Calculated properties

Within r2SCAN+rVV10, the Nb_Ge defect in Ge4Se3S [P-1, #2] (an ordered alloy, on the 2i site with 1 S + 2 Se neighbours at a mean 2.53 Å) is found to have a shortest Nb–S separation, defect charge -1 of 2.54 Å, a magnitude of the Nb displacement from its lattice site for defect charge -1 of 0.78 Å, a shortest Nb–S separation, defect charge -2 of 2.53 Å and a magnitude of the Nb displacement from its lattice site for defect charge -2 of 0.82 Å.